Calculated properties

- Rb4TlY3O8 (R-3m): r²SCAN shifted to the HSE06 gap long-wavelength limit of the optical refractive index n$_{∞}$ 1.91, high-frequency dielectric constant 3.65, refractive index at 589 nm 1.96, Δn(λ → ∞) 0.093, Δn at 589 nm 0.108, constringence 21
- RbKNaH3 (P21/m): r²SCAN shifted to the HSE06 gap long-wavelength limit of the optical refractive index n$_{∞}$ 1.62, high-frequency dielectric constant 2.61, refractive index at 589 nm 1.66, Δn(λ → ∞) 0.007, Δn at 589 nm 0.008, constringence 18
- BiAlBr$_{6}$ (bismuth aluminum bromide) (P$\bar{1}$): r²SCAN shifted to the HSE06 gap + spin-orbit coupling long-wavelength limit of the optical refractive index n$_{∞}$ 2.08, high-frequency dielectric constant 4.33, refractive index at 589 nm 2.21, Δn(λ → ∞) 0.047, Δn at 589 nm 0.067, constringence 9.2
- MoO2(HPO4)·H2O (P21/m): r²SCAN+rVV10 shifted to the HSE06 gap long-wavelength limit of the optical refractive index n$_{∞}$ 1.78, high-frequency dielectric constant 3.15, refractive index at 589 nm 1.81, Δn(λ → ∞) 0.154, Δn at 589 nm 0.160, constringence 28
- beta-selenium dioxide: r²SCAN+rVV10 shifted to the HSE06 gap long-wavelength limit of the optical refractive index n$_{∞}$ 2.01, high-frequency dielectric constant 4.04, refractive index at 589 nm 2.06, Δn(λ → ∞) 0.176, Δn at 589 nm 0.196, constringence 30 [lab value: SeO2 (P42/mbc): refractive index 1.76 (at 589 nm), size of the birefringence 0.03 (at 589 nm)]
- Cs4In2S5 (P-1): r²SCAN+rVV10 shifted to the HSE06 gap long-wavelength limit of the optical refractive index n$_{∞}$ 2.00, high-frequency dielectric constant 4.01, refractive index at 589 nm 2.08, Δn(λ → ∞) 0.078, Δn at 589 nm 0.093, constringence 17
- PmCrWO$_{6}$ (promethium chromium tungsten oxide) (P$\bar{3}$1c): r²SCAN+U shifted to the HSE06 gap long-wavelength limit of the optical refractive index n$_{∞}$ 2.12, high-frequency dielectric constant 4.48, refractive index at 589 nm 2.18, Δn(λ → ∞) 0.075, Δn at 589 nm 0.083, constringence 24
- SbTeBr (P3m1): r²SCAN shifted to the HSE06 gap + spin-orbit coupling long-wavelength limit of the optical refractive index n$_{∞}$ 3.46, high-frequency dielectric constant 11.9, refractive index at 589 nm 4.25, Δn(λ → ∞) 0.397, Δn at 589 nm 0.833, energy at which direct absorption first reaches 1 per micrometre 1.16 eV